Calculated properties

V₃NiAl [No. 11] was studied in r2SCAN, where its net magnetic moment μ equals 0.00 μB per atom.

Nb₂OsB₂ [No. 128] was studied in r2SCAN, where its nearest-neighbour spacing d(B–B) equals 1.90 angstrom, its nearest-neighbour bond length d(Os–B) equals 2.38 angstrom and its nearest-neighbour bond length d(Nb–B) equals 2.41 angstrom.

Eu2O2Br [C2/m] was studied in HSE06, where its computed smallest direct band-gap energy Eg,dir equals 0.23 eV.

BaAl2Te2Se2 [Cccm] was studied in HSE06, where its computed smallest direct band-gap energy Eg,dir equals 3.38 eV, its computed band gap including spin-orbit coupling equals 2.78 eV and its computed minimum direct band gap with spin-orbit coupling equals 3.35 eV.

Within r2SCAN+rVV10, Ba₈PdPt₃ [No. 166] is found to have a L* of 70, a CIELAB red-green coordinate a* of -12, a b* coordinate in CIELAB colour space of 19 and a chroma C* of 22.

Within r2SCAN, NaTlO₂ [No. 166] is found to have a band gap pressure coefficient of 27.6 meV/GPa, a computed volume deformation potential of the band gap aV of -2.37 eV, a computed aV (lowest direct gap) of -2.88 eV and a K of 85.6 GPa.

Within r2SCAN, Li2PbO2 [P-1] is found to have a nearest-neighbour bond length d(Li–O) of 1.86 angstrom and a nearest-neighbour bond length d(Pb–O) of 2.16 angstrom.

La₂NiGaO₆ [No. 12] was studied in r2SCAN+U, where its nearest-neighbour bond length d(Ni–O) equals 1.90 angstrom, its nearest-neighbour bond length d(Ga–O) equals 1.92 angstrom and its nearest-neighbour bond length d(La–O) equals 2.39 angstrom.

Within r2SCAN+rVV10, the 121Sb Mössbauer spectrum of Sn₂BiSb₂ [No. 166] is found to have a chemical isomer shift of antimony with respect to InSb of -1.46 mm/s, an electric quadrupole interaction parameter eQV_zz for antimony of -1.67 mm/s, a main component Vzz of the EFG tensor at Sb of 3.82 ×10²¹ V/m² and a η of the EFG at Sb of 0.00.

Within r2SCAN, MgSnF₄ [No. 15] is found to have a second-order elastic constant C11 of 138 GPa, a second-order elastic constant C12 of 46.8 GPa, a second-order elastic constant C13 of 69.0 GPa, a second-order elastic constant C22 of 86.0 GPa, a second-order elastic constant C23 of 55.1 GPa and a second-order elastic constant C33 of 117 GPa.

Au2GaBi2 [C2/m] was studied in r2SCAN, where its computed band gap including spin-orbit coupling equals 0.00 eV.

Ba2Pd4InGa3 [P-4m2] was studied in r2SCAN, where its imaginary part of the interband dielectric function at 0.5 eV equals 75, its imaginary part of the interband dielectric function at 0.75 eV equals 49, its imaginary part of the interband dielectric function at 1 eV equals 32, its imaginary part of the interband dielectric function at 1.25 eV equals 24, its imaginary part of the interband dielectric function at 1.5 eV equals 24 and its imaginary part of the interband dielectric function at 2 eV equals 10.